Calculated properties

When Pt6STe5 [Cm] is calculated with PBEsol, the a-axis length is 6.748 Å, the length of lattice vector b is 11.67 Å, the c-axis lattice parameter is 6.987 Å, the calculated density is 11.76 g/cc, the mean NN distance is 2.506 Å and the β (conventional cell) is 109.2 °.
When rutile rhodium(IV) oxide is calculated with r²SCAN, the a-axis length is 4.488 Å, the c-axis lattice parameter is 3.092 Å, the calculated density is 7.193 g/cc, the mean NN distance is 1.947 Å and the shortest interatomic contact is 1.947 Å. When it is measured, a = 4.486, c = 3.088 Å (rutile) and the density is 7.2 g/cm³ (tetragonal, 298 K).